Calculated properties

the aqueous cleavage of the Si-O bond of Si(OH)3-OGe(OH)3 (a cluster model of SiGe's oxide) by water (helped by NH3), 3 further explicit waters, etchant at 1 mol/L, associative path
functional: PBE0-D3(BJ)/SMD//B3LYP-D4
remark: this method missed its lab check; the change with temperature is unreliable
log10 of the Eyring rate per bond in s⁻¹ (80 °C, 1 mol/L of etchant): 3.2

thermal ALD TiSi2 from TiI4 + SiH2I2 (in that order) on Si/Ti-terminated C54-TiSi2(131), a < b < c convention, doses: 10 Pa for 2 s then 100 Pa for 10 s, with 5 s purges
functional: a mean-field microkinetic model on RPBE//rev-vdW-DF2 (worse than guessing on published processes)
remark: this model missed its lab check; some by-products' volatility is assumed; saturation is unsure, as dense layers rebuild the surface; no growth of TiSi2; that may be false, as this functional puts deposition too far uphill
net Si growth per cycle (100 °C): 0.00 atoms/nm²
net Ti growth per cycle (100 °C): 0.00 atoms/nm²
net Si growth per cycle (200 °C): 0.00 atoms/nm²
net Ti growth per cycle (200 °C): 0.00 atoms/nm²

amorphous gallium zinc oxide with an atomic Ga:Zn ratio of 1:2, O atom (bonded to 1 Ga and 2 Zn; 2.67 Å from the defect) at an O vacancy (charge +2; the missing O was bonded to 1 Ga and 2 Zn; nearest metals Zn at 2.3 Å, Zn at 2.6 Å, Ga at 2.9 Å, Zn at 3.1 Å and Zn at 3.1 Å)
functional: LAK on r²SCAN geometries
remark: such values missed their lab check; a learned potential made the glass
quadrupole coupling C_Q of ¹⁷O: -4.22 MHz

Al(CH3CH(CH2)CH3)2* + NiCl2* → Al(CH3CH(CH2)CH3)2Cl* + NiCl* on the Al-terminated Ni2Al3(10-11) surface
functional: harmonic transition-state theory on rev-vdW-DF2
remark: this method missed its lab check on barriers; a lower path, on which other bonds change too, may exist
log10 of the forward rate constant in s⁻¹ (200 °C, per site at unit coverages): 2.7
log10 of the forward rate constant in s⁻¹ (300 °C, per site at unit coverages): 4.5
log10 of the forward rate constant in s⁻¹ (400 °C, per site at unit coverages): 5.8
log10 of the backward rate constant in s⁻¹ (300 °C, per site at unit coverages): 4.0

Si(100)-(2×1), with one H on each dimer atom, band of the rock of CH3 bonded to N (mixed with the antisymmetric N-C stretch of CH3 bonded to N; the 3rd highest in wavenumber of 3 such; 2 modes per cell) at the reacting site after the step Si-H* + Mo(NtBu)2(NMe2)2 → Si-Mo(NtBu)2(NMe2)* + HNMe2, 1.2 nm² cell
functional: rev-vdW-DF2
remark: not checked against measurements; the product may have lower forms
infrared intensity (per cell, field normal to the surface): 0.0 km/mol

gallium(III) arsenide (GaAs), O_As-Si_As associate, charge -1, spin 1/2, about C1 symmetry, nucleus: Si with 4 Ga at 2.37 to 2.42 Å, part of the defect, 4.53 Å from the atom with the most spin
functional: hybrid DFT (HSE06)
remark: this charge is never the stable one; rough, as it's sensitive to the k-mesh; the isotropic part lacks core polarization
isotropic ²⁹Si hyperfine coupling a: -3.37 MHz
axial ²⁹Si hyperfine coupling b (A∥ = a + 2b): -0.94 MHz

β-Si3N4(10-10) surface, modified from bare by replacing 2 N with 3 O (3.0 nm⁻²), recoil ejection of SiO from the surface, kick along the outward surface normal applied to SiO as a unit, bridging ligands included, 2 Si-N, 1 Si-O and 1 O-Si surface bonds, Si 0.88 Å beneath the topmost atom, 1.32 nm² supercell, T = 0 K
functional: HSE06 on r²SCAN geometries
remark: not checked against measurements
frozen-atom removal energy (to take neutral SiO far away with every atom frozen): 14.28 eV

hydroxylated α-Al2O3(0001), with 15.3 bridging OH per nm², reaction O-H* + Pt(acac)2 → O-Pt(acac)* + Hacac (first ligand exchange), 1.37 nm² cell
functional: r²SCAN+rVV10
zero-point correction to the activation barrier (from the adsorbed state): -0.12 eV
zero-point correction to the transition-state energy (relative to the separated reactants): -0.12 eV
zero-point correction to the adsorption energy before reaction: 0.00 eV
zero-point correction to the reaction energy (from the separated reactants to the separated products): -0.04 eV

hydroxylated α-cristobalite SiO2(101) (single silanols, 4.9 OH/nm²), reaction O-AlMe(OiPr)* + N2H4 → O-Al(OiPr)(NHNH2)* + CH4 (co-reactant's ligand exchange; following O-H* + AlMe2(OiPr) → O-AlMe(OiPr)* + CH4; the grafted Al is bonded to one O and one OH of the surface), periodic cell with a 1.63 nm² cross section
functional: RPBE//r²SCAN+rVV10
remark: r2SCAN+rVV10 missed its lab check on barriers
activation barrier (from the adsorbed state): 1.40 eV
transition-state energy (relative to the separated reactants): 0.94 eV
reverse barrier (from the adsorbed products): 1.43 eV

gallium(III) nitride (GaN), Li_Ga-O_N associate, charge +1, spin 1, about C1 symmetry, nucleus: N with 3 Ga at 1.95 Å and 1 Li at 2.31 Å, with the most spin, mean of 2 alike
functional: PBEsol on HSE06 geometries
isotropic ¹⁴N hyperfine coupling a: 6.70 MHz
axial ¹⁴N hyperfine coupling b (A∥ = a + 2b): 9.97 MHz
quadrupole coupling eQVzz/h of ¹⁴N: 1.42 MHz
net spin on the atom (in its Voronoi cell): 0.461 electrons

VSi2 (space group P6222), interstitial P, most stable site, P next to 4 Si and 4 V
functional: DFT (r2SCAN)
remark: rough, from a coarse k-mesh
relaxation volume: 18.0 Å³

hydroxylated monoclinic HfO2(-111), with 2.3 terminal OH and 2.3 bridging OH per nm², surface Hf atom (bonded to 6 O, and to Br of the adsorbate; 1.5 Å below the adsorbate-free surface's top heavy atom; one of 2 alike) beside intact adsorbed SiBr4, coverage 0.76 per nm²
functional: r²SCAN ΔSCF on r²SCAN+rVV10 geometries
remark: its lab check passed, but had no case like this; partly dissociated, with a bond stretched by over 18%; at best metastable, as a reacted form is lower; less sure for a transition metal in a compound
core-level Hf 4f7/2 binding-energy shift (relative to the substrate's own line): 0.29 eV
initial-state part of the Hf 4f7/2 shift (relative to the substrate's own line): 0.26 eV
final-state (screening) part of the Hf 4f7/2 shift (relative to the substrate's own line): 0.03 eV

the aqueous cleavage of the Ge-O bond of Ge(GeH3)(OH)2-OGeH3 (a cluster model of germanium's native oxide) by HF with H3O⁺, 3 further explicit waters, etchant at 1 mol/L, its parts already together, associative path
functional: ωB97M-V/SMD//B3LYP-D4
remark: this method missed its lab check
electronic energy of the reactant complex relative to the separated reactants: -61.2 kJ/mol
electronic energy of the first transition state relative to the separated reactants (Ge-F forms and H transfer): -44.5 kJ/mol
electronic energy of the first intermediate relative to the separated reactants (adduct): -78.8 kJ/mol
electronic energy of the second transition state relative to the separated reactants (H transfer): -60.1 kJ/mol
electronic energy of the second intermediate relative to the separated reactants (adduct): -78.9 kJ/mol
electronic energy of the third transition state relative to the separated reactants (Ge-O breaks): -55.3 kJ/mol

hexagonal lanthana (space group P-3m1, trigonal), point defect Ge_La, charge 0, spin 1/2, about C3v symmetry, nucleus: La with 7 O at 2.38 to 2.76 Å, 5.22 Å from the atom with the most spin, mean of 3 alike
functional: hybrid DFT (HSE06)
remark: this charge is never the stable one; the isotropic part lacks core polarization
isotropic ¹³⁹La hyperfine coupling a: 8.26 MHz
axial ¹³⁹La hyperfine coupling b (A∥ = a + 2b): 0.17 MHz

gas-phase reaction e + Ga(SiCl3)Cl2 → SiCl3⁺ + GaCl2 + 2e
functional: CCSD(T)//ωB97X-D3(BJ)
remark: not checked against measurements
thermochemical threshold energy at 0 K: 10.75 eV

Al8SbAs7 (space group F-43m, cubic), point defect Pd_Al, ordered-alloy host, Wyckoff position 16e, coordinated by 3 As and 1 Sb (mean bond length 2.49 Å)
functional: r²SCAN with HSE06 band edges
remark: a lower state may be missing; such peaks were too low in GaN
emission peak if radiative (hole capture at charge -1): 0.88 eV

a 5-atom Re cluster on monolayer 1T-HfS2, lowest form found, unreacted with the surface
functional: rev-vdW-DF2
remark: the same calculation in r2SCAN+rVV10 missed its lab check; a much lower form may have been missed; a larger cell may hold a lower, longer shape; rests on an intact structure that is metastable against reacting with the surface; the flat form isn't level
binding energy per atom against isolated adatoms (positive if bound): 0.79 eV
energy to detach one atom as an isolated adatom: 1.17 eV
energy per atom relative to the bulk metal: 3.01 eV
binding energy per atom against free atoms (positive if bound): 5.07 eV

F out-diffusion at the stepped Ir(211) surface, least tightly bound of 4 adsorbed F per cell (5.5 per nm²), returning to its most stable surface site from its most stable site up to 2.15 Å below, with the others kept on the surface
functional: BEEF-vdW + harmonic transition-state theory on rescaled rev-vdW-DF2 geometries and vibrations
remark: not checked against measurements; a host atom moved far off its site; metastable, as a structure with a displaced host atom lies lower; the saddle leads to a state with a displaced host atom
log10 of the rate constant in s⁻¹ (200 °C): 12.1
log10 of the rate constant in s⁻¹ (300 °C): 12.3
log10 of the rate constant in s⁻¹ (400 °C): 12.3

missing Si atom close to the HfO2/Si(001) heterointerface, 1.6 Å into the Si from interface 2, the lower (001) face of Si against HfO2, at a site bonded to 4 Si
functional: TASK
remark: one site in one model; shallow levels aren't counted; the defect moves or rebonds away from this site; includes a wider rearrangement of the stack; a charge may be bound only by the small cell
stable charge with the Fermi level at the VBM of Si: 2 e
stable charge with the Fermi level at the CBM of Si: -2 e

4H-silicon carbide, N_C-S_C associate, 4H polytype, charge +1, on the C site with 4 Si at 1.88 to 1.90 Å and the C site with 4 Si at 1.89 Å, atom: S with 4 Si at 2.16 to 2.48 Å, part of the defect
functional: r²SCAN ΔSCF
remark: such values missed their lab check, which had only other elements
core-level S 2p binding-energy shift (relative to S on C's site at charge +2): -1.00 eV
initial-state part of the S 2p shift (relative to S on C's site at charge +2): -0.99 eV
final-state (screening) part of the S 2p shift (relative to S on C's site at charge +2): -0.01 eV

O interstitial near the Ge(001) interface with HfO2, 0.5 Å into the Ge from interface 1, the upper (001) face of Ge against HfO2, bonded to 2 Ge at charge +2, bonded to 1 Ge + 1 Hf at charge -2
functional: TASK
remark: one site in one model; shallow levels aren't counted; includes a wider rearrangement of the stack; the defect moves or rebonds away from this site; its depth differs with its charge
stable charge with the Fermi level at the VBM of Ge: 2 e
stable charge with the Fermi level at the CBM of Ge: -2 e

SiHCl3 on CoSi2(111), Si termination, precovered with 4.0 (Cp) per nm², simulation cell of 1.49 nm² in the surface plane
functional: r²SCAN+rVV10//rev-vdW-DF2
remark: the same calculation in rev-vdW-DF2 missed its lab check on clean surfaces; the layer has a lower arrangement that the search missed
adsorption energy (negative if bound): -0.46 eV

Al0.25Ga0.75N(0001)–Al2O3 interface structure, Ga atom (bonded to 3 N at 1.87 to 1.89 Å and 1 H at 1.91 Å; bonded to the added H; 3.5 Å into the Al0.25Ga0.75N from the interface at the N face (000-1) of Al0.25Ga0.75N) at interstitial H (charge +1; 5.4 Å into the Al0.25Ga0.75N from the interface at the N face (000-1) of Al0.25Ga0.75N) in a stack
functional: r²SCAN ΔSCF on HSE06 geometries
remark: atoms' shifts narrowly missed their lab check; one small model of the interface; the glass has partly ordered
core-level Ga 2p binding-energy shift (relative to the mean line inside the Al0.25Ga0.75N without the defect): 1.37 eV

In2O3 in the amorphous phase, O atom (bonded to 4 In; 3.16 Å from the defect) at an O vacancy holding one H (charge +1; as H on metal; the missing O was bonded to 4 In; nearest metals In at 1.9 Å, In at 2.2 Å, In at 2.2 Å, In at 2.7 Å and In at 3.4 Å)
functional: DFT (r2SCAN)
remark: not checked against measurements; a learned potential made the glass; without the cell's charged background, about 0.2 eV higher per unit of positive charge; with the core hole its sign may differ
initial-state O 1s binding-energy shift (relative to its element's mean in the defect-free film): 0.28 eV
initial-state O 1s binding-energy shift (relative to the same atom without the defect): -0.07 eV